First-principles data

LiC (space group Immm); GW (G₀W₀@PBEsol); calculated bandgap: 5.45 eV